Calculated properties

transition-state theory on r2SCAN+rVV10 predicts that the reaction Ru(acac)3 → Ru(acac)2* + acac* (Ru(acac)3 = tris(acetylacetonato)ruthenium) at a full inhibitor layer of bis(dimethylamino)dimethylsilane (bound by SiMe2(NMe2)2 → SiC6H17N2* + ½ H2; 1.9 per nm²), less one molecule per cell, on bare (0001) face of ruthenium (surface cell area 1.57 nm², p = 10 Pa) (remark: not checked against measurements; from a constrained structure, not a true saddle; the top may be a constrained point on the way into the layer; with estimated vibrations) has a log10 of the pre-exponential factor for the reaction from the adsorbed state in s⁻¹ at 250 °C of 8.6 and a base-10 logarithm of the unimolecular rate constant from the adsorbed state in s⁻¹ at 250 °C of -1.0.
transition-state theory on r2SCAN+rVV10 predicts that the reaction MoOF3* + H2 → MoHF3(OH)* on O-MoOF3*-bearing amorphous HfO2 surface with 6.7 OH per nm², made by O-H* + MoOF4 → O-MoOF3* + HF (surface cell area 1.19 nm², p = 10 Pa) (remark: not checked against measurements; one patch of a glass that a learned potential made; the precursor's own reaction is doubtful; with estimated vibrations) has a log10 of the pre-exponential factor for the reaction from the adsorbed state in s⁻¹ at 250 °C of 12.0 and a base-10 logarithm of the unimolecular rate constant from the adsorbed state in s⁻¹ at 250 °C of -6.1.
transition-state theory on r2SCAN+rVV10 predicts that the reaction [C4H9S]* + HfI4 → I* + [C4H9S]HfI3 at a full inhibitor layer of butanethiol (bound by BuSH → C4H9S* + ½ H2; 6.1 per nm²), less one molecule per cell, on bare W(110) (1.48 nm² cell, gas at 10 Pa) (remark: not checked against measurements; from a constrained structure, not a true saddle; the reference layer relaxed to a lower form; the top may be a constrained point on the way into the layer; with estimated vibrations) has a log10 of the pre-exponential factor for the reaction from the adsorbed state in s⁻¹ at 250 °C of 12.5 and a base-10 logarithm of the unimolecular rate constant from the adsorbed state in s⁻¹ at 250 °C of -9.6.
transition-state theory on r2SCAN+rVV10 predicts that the reaction HfCp2Me2 → Hf(C5H5)2Me* + Me* (HfCp2Me2 = bis(cyclopentadienyl)dimethylhafnium) on wurtzite CoO(0001) with 5.7 bridging OH per nm² (a model of native cobalt oxide) (surface cell area 1.40 nm², p = 10 Pa) (remark: this method missed its lab check on sticking probabilities; a lower path may exist) has a log10 of the pre-exponential factor for the reaction from the adsorbed state in s⁻¹ at 250 °C of 10.9 and a base-10 logarithm of the unimolecular rate constant from the adsorbed state in s⁻¹ at 250 °C of 6.3.
transition-state theory on r2SCAN+rVV10 predicts that the reaction Ru(tmm)(CO)3 → RuC6H6O2* + CO* (Ru(tmm)(CO)3 = tricarbonyl(trimethylenemethane)ruthenium) on (110) face of molybdenum with a half monolayer of atomic oxygen adsorbed in threefold hollow positions (2×1 periodicity) (surface cell area 1.12 nm², p = 10 Pa) (remark: this method missed its lab check on sticking probabilities; a lower, reacted state exists; with estimated vibrations) has a log10 of the pre-exponential factor for the reaction from the adsorbed state in s⁻¹ at 250 °C of 13.9 and a base-10 logarithm of the unimolecular rate constant from the adsorbed state in s⁻¹ at 250 °C of 8.2.
transition-state theory on r2SCAN+rVV10 predicts that the reaction [C4H9S]* + Ru(EtCp)2 → EtCp* + [C4H9S]Ru(EtCp) (Ru(EtCp)2 = bis(ethylcyclopentadienyl)ruthenium) at a full inhibitor layer of butanethiol (bound by BuSH → C4H9S* + ½ H2; 7.0 per nm²), less one molecule per cell, on bare Rh(111) (0.99 nm² cell, gas at 10 Pa) (remark: not checked against measurements; an inhibitor lifts off the surface, over an unknown barrier; from a constrained structure, not a true saddle; r2SCAN+rVV10's magnetism here may be an artefact; the reference layer relaxed to a lower form; with estimated vibrations) has a log10 of the pre-exponential factor for the reaction from the adsorbed state in s⁻¹ at 250 °C of 13.0 and a base-10 logarithm of the unimolecular rate constant from the adsorbed state in s⁻¹ at 250 °C of -53.9.
transition-state theory on r2SCAN+rVV10 predicts that the reaction Hf(NMe2)4 → Hf(NMe2)3* + NMe2* (Hf(NMe2)4 = tetrakis(dimethylamido)hafnium) at a full inhibitor layer of butanal (bound by butanal → C4H7O* + ½ H2; 6.1 per nm²), less one molecule per cell, on bare (0001) face of cobalt (surface cell area 1.47 nm², p = 10 Pa) (remark: not checked against measurements; a structure isn't fully relaxed; from a constrained structure, not a true saddle; the reference layer relaxed to a lower form; with estimated vibrations) has a log10 of the pre-exponential factor for the reaction from the adsorbed state in s⁻¹ at 250 °C of 9.9 and a base-10 logarithm of the unimolecular rate constant from the adsorbed state in s⁻¹ at 250 °C of -29.9.
transition-state theory on r2SCAN+rVV10 gives the reaction RuCpEt(CO)2 → Ru(C5H5)(CO)2* + Et* (RuCpEt(CO)2 = dicarbonyl(cyclopentadienyl)(ethyl)ruthenium) at a full inhibitor layer of butanethiol (bound by BuSH → C4H9S* + ½ H2; 5.6 per nm²), less one molecule per cell, on bare (100) face of TiN (surface cell area 1.78 nm², p = 10 Pa) (remark: not checked against measurements; from a constrained structure, not a true saddle; its electronic state is in doubt; the inhibitors move aside, over an unknown barrier; the reference layer relaxed to a lower form; with estimated vibrations) a log10 of the pre-exponential factor for the reaction from the adsorbed state in s⁻¹ at 250 °C of 13.7 and a base-10 logarithm of the unimolecular rate constant from the adsorbed state in s⁻¹ at 250 °C of -23.1.
transition-state theory on r2SCAN+rVV10 gives the reaction Ru(CO)3(tmm·H)* + H2 → Ru(CO)2(tmm·H)(H2)* + CO on Si(100)-(2×1), with one H on each dimer atom, carrying the product of Si-H* + Ru(tmm)(CO)3 → Si-Ru(CO)3(tmm·H)* (surface cell area 1.18 nm², p = 10 Pa) (remark: not checked against measurements; from a constrained structure, not a true saddle; the precursor's own reaction is doubtful; with estimated vibrations) a log10 of the pre-exponential factor for the reaction from the adsorbed state in s⁻¹ at 250 °C of 10.2 and a base-10 logarithm of the unimolecular rate constant from the adsorbed state in s⁻¹ at 250 °C of -3.3.
transition-state theory on r2SCAN+rVV10 predicts that the reaction MoCl5 → MoCl4* + Cl* at a full inhibitor layer of (dimethylamino)trimethylsilane (bound by SiMe3(NMe2) → SiC5H14N* + ½ H2; 1.9 per nm²) on bare (111) face of iridium (surface cell area 1.59 nm², p = 10 Pa) (remark: not checked against measurements; from a constrained structure, not a true saddle; the adsorbed precursor is ionized, so this holds only at about one per cell; the inhibitors move aside, over an unknown barrier; the rate leaves out the wait in a deeper state, so may be far too fast; the top may be a constrained point on the way into the layer; the top may be too high; with estimated vibrations) has a log10 of the pre-exponential factor for the reaction from the adsorbed state in s⁻¹ at 400 °C of 11.4.
transition-state theory on r2SCAN+rVV10 predicts that the reaction O-H* + Ru(tmm)(CO)3 → O-Ru(CO)3(tmm·H)* (Ru(tmm)(CO)3 = tricarbonyl(trimethylenemethane)ruthenium) at a full inhibitor layer of phenylphosphonic acid (bound by PhPO3H2 + OH* → PC6H6O3* + H2O; 3.4 per nm²), less one molecule per cell, on amorphous SiO2 with 4.1 OH per nm² (1.45 nm² cell, gas at 10 Pa) (remark: not checked against measurements; one patch of a glass that a learned potential made; the slab has a lower form; with estimated vibrations) has a log10 of the pre-exponential factor for the reaction from the adsorbed state in s⁻¹ at 250 °C of 11.9 and a base-10 logarithm of the unimolecular rate constant from the adsorbed state in s⁻¹ at 250 °C of -2.5.
transition-state theory on r2SCAN+rVV10 predicts that the reaction HfCp(OMe)3 → C8H13HfO3* + H* (by C-H scission, with the H going to the surface's N; HfCp(OMe)3 = (cyclopentadienyl)trimethoxohafnium) on bare cubic TaN(100), distorted (surface cell area 1.54 nm², p = 10 Pa) (remark: this method missed its lab check on sticking probabilities; the ideal slab's distortion is peculiar to this cell) has a log10 of the pre-exponential factor for the reaction from the adsorbed state in s⁻¹ at 250 °C of 12.6 and a base-10 logarithm of the unimolecular rate constant from the adsorbed state in s⁻¹ at 250 °C of 1.5.
transition-state theory on r2SCAN+rVV10 predicts that the reaction Si(OH)(OtBu)3 → C12H27O4Si* + H* (by C-H scission; Si(OH)(OtBu)3 = tris(tert-butoxy)(hydroxy)silane) on bare (111) face of copper (surface cell area 1.48 nm², p = 10 Pa) (remark: this method missed its lab check on sticking probabilities; with estimated vibrations) has a log10 of the pre-exponential factor for the reaction from the adsorbed state in s⁻¹ at 250 °C of 12.7 and a base-10 logarithm of the unimolecular rate constant from the adsorbed state in s⁻¹ at 250 °C of 0.6.
transition-state theory on r2SCAN+rVV10 gives the reaction MoO2Br* + H2 → (MoO2Br·H2)* (with its H-H bond parted) on amorphous MoO3 with 4.1 OH per nm² (a model of molybdenum's native oxide), carrying the product of O-H* + MoO2Br2 → O-MoO2Br* + HBr (1.46 nm² cell, gas at 10 Pa) (remark: not checked against measurements; a structure isn't fully relaxed; one patch of a glass that a learned potential made; the path was followed in a higher electronic state; the precursor's own reaction is doubtful; with estimated vibrations) a log10 of the pre-exponential factor for the reaction from the adsorbed state in s⁻¹ at 250 °C of 9.5 and a base-10 logarithm of the unimolecular rate constant from the adsorbed state in s⁻¹ at 250 °C of -6.7.
transition-state theory on r2SCAN+rVV10 predicts that the reaction N-H* + HfCl4 → N-HfCl3* + HCl at a full inhibitor layer of octylphosphonic acid (bound by OctPO3H2 + NH2* → PC8H18O3* + NH3; 4.3 per nm²), less one molecule per cell, on amorphous Si3N4 surface with 4.3 NH2 nm⁻² and 4.3 NH nm⁻² (surface cell area 1.16 nm², p = 10 Pa) (remark: not checked against measurements; its edge-sharing tetrahedra may be unusually reactive; one patch of a glass that a learned potential made; the reference layer relaxed to a lower form; the slab has a lower form; with estimated vibrations) has a log10 of the pre-exponential factor for the reaction from the adsorbed state in s⁻¹ at 250 °C of 10.8 and a base-10 logarithm of the unimolecular rate constant from the adsorbed state in s⁻¹ at 250 °C of -1.4.
transition-state theory on r2SCAN+rVV10 gives the reaction Ge-H* + RuCp2 → Ge-Ru(C5H5)* + CpH (RuCp2 = bis(cyclopentadienyl)ruthenium) on hydrogen-passivated Si0.5Ge0.5(100)-(2×1) surface with a single H on every dimer atom (surface cell area 1.22 nm², p = 10 Pa) (remark: this method missed its lab check on sticking probabilities; one random arrangement of the alloy; with estimated vibrations) a log10 of the pre-exponential factor for the reaction from the adsorbed state in s⁻¹ at 250 °C of 13.6 and a base-10 logarithm of the unimolecular rate constant from the adsorbed state in s⁻¹ at 250 °C of -3.9.
transition-state theory on r2SCAN+rVV10 gives the reaction O-[C10H23Si]* + MoO2Cl2 → O-MoOCl2(O[C10H23Si])* at a full inhibitor layer of (dimethylamino)dimethyl(octyl)silane (bound by SiMe2(nOct)(NMe2) + H* → SiC10H23* + C2H7N; 2.7 per nm²) on amorphous Al2O3 with 7.2 OH/nm² (surface cell area 1.11 nm², p = 10 Pa) (remark: not checked against measurements; an unconfirmed saddle; one patch of a glass that a learned potential made; the slab has a lower form; with estimated vibrations) a log10 of the pre-exponential factor for the reaction from the adsorbed state in s⁻¹ at 400 °C of 10.8 and a base-10 logarithm of the unimolecular rate constant from the adsorbed state in s⁻¹ at 400 °C of 1.2.
transition-state theory on r2SCAN+rVV10 predicts that the reaction O-[C3H9Si]* + HfCl4 → O-HfCl3* + [C3H9Si]Cl at a full inhibitor layer of (dimethylamino)trimethylsilane (bound by SiMe3(NMe2) + H* → SiC3H9* + C2H7N; 3.4 per nm²), less one molecule per cell, on amorphous InGaZnO4 with 6.9 OH per nm² (1.16 nm² cell, gas at 10 Pa) (remark: not checked against measurements; one patch of a glass that a learned potential made; the slab has a lower form; with estimated vibrations) has a log10 of the pre-exponential factor for the reaction from the adsorbed state in s⁻¹ at 250 °C of 10.6.
transition-state theory on r2SCAN+rVV10 predicts that the reaction [C4H9O3P]H* + MoO2Cl2 → [C4H9O3P]MoO2Cl* + HCl at a full inhibitor layer of butylphosphonic acid (bound by BuPO3H2 + OH* → PC4H10O3* + H2O; 1.4 per nm²) on model native oxide of W: a-WO3, 4.1 OH nm⁻² (surface cell area 1.46 nm², p = 10 Pa) (remark: not checked against measurements; one patch of a glass that a learned potential made; with estimated vibrations) has a log10 of the pre-exponential factor for the reaction from the adsorbed state in s⁻¹ at 400 °C of 13.3 and a base-10 logarithm of the unimolecular rate constant from the adsorbed state in s⁻¹ at 400 °C of 9.3.